- Pt3Zr2SSe9 (Cm, No. 8): HSE06+D3 cell volume per atom 23 Å³ per atom
- CrW2ZrN2 (P4mm, No. 99): r²SCAN cell volume per atom 12 Å³ per atom
- V7Ni (Im-3m): PET-OMat-S (machine-learned potential) cell volume per atom 13 Å³ per atom
- CTi2 (P-3m1, No. 164): AM05 cell volume per atom 13 Å³ per atom
- RhPbF6 (R-3, No. 148): r²SCAN cell volume per atom 15 Å³ per atom
- AlGaIn4N3As3 (Cm, No. 8): GGA-PBEsol cell volume per atom 19 Å³ per atom
- AlPt2 (Pnma, No. 62), -2.4% biaxial strain in the (010) plane: EAM (force field) (remark: doubtful: it relaxed to a cell whose proportions differ from the given one's by over 8%) cell volume per atom 15 Å³ per atom
- ordered Si1.5Sn0.5C (P3m1, No. 156), -0.75% biaxial strain in the (0001) plane: MACE-MPA-0 (machine-learned potential) cell volume per atom 15 Å³ per atom
- Rh5Zr (Cmmm, No. 65): MACE-MPA-0 (machine-learned potential) cell volume per atom 15 Å³ per atom
- Hg4ZnS4Se (P1, No. 1): PET-OMat-S (machine-learned potential) cell volume per atom 26 Å³ per atom
- Cd2KBO3F2 (R32, No. 155): SevenNet-l3i5 (machine-learned potential) cell volume per atom 21 Å³ per atom
- NiFeCaSi2 (I-4m2, No. 119): WC cell volume per atom 15 Å³ per atom
- Al4Cu2AgIr (P3m1, No. 156), +0.8% uniaxial strain along [0001]: MACE-MPA-0 (machine-learned potential) cell volume per atom 15 Å³ per atom
- C2H6Zn (P2_1/c, No. 14): rVV10 (remark: doubtful: two programs disagree under rVV10) cell volume per atom 10 Å³ per atom
- Zn4SSe2Te (C222): GGA-PBEsol cell volume per atom 23 Å³ per atom
- SnAl4SiS2 (I-4, No. 82): HSE cell volume per atom 23 Å³ per atom
- SnGaInPt3La3 (Pm, No. 6), -4.5% biaxial strain in the (100) plane: r²SCAN cell volume per atom 22 Å³ per atom
- Sn2Ge2As3P (C2, No. 5): MACE-MPA-0 (machine-learned potential) cell volume per atom 26 Å³ per atom
- GaAl3Ca2B4O14 (R3, No. 146): r²SCAN cell volume per atom 13 Å³ per atom
- Al5CuRh4 (P4/mmm, No. 123), -2.4% biaxial strain in the (001) plane: PET-OMat-S (machine-learned potential) cell volume per atom 13 Å³ per atom
- B2 InPd, +1.5% biaxial strain in the (111) plane: HSE cell volume per atom 18 Å³ per atom
- Cu2N2C2SO (Pm): SevenNet-l3i5+D3(BJ) (machine-learned potential) (remark: doubtful: it relaxed to a cell whose proportions differ from the given one's by over 8%) cell volume per atom 15 Å³ per atom
- LaZnGeI (R-3m), +1.2% biaxial strain in the (0001) plane: r²SCAN+D3(BJ) cell volume per atom 29 Å³ per atom
- Ti4Te3SeH4I4 (R3m, No. 160): rVV10 cell volume per atom 21 Å³ per atom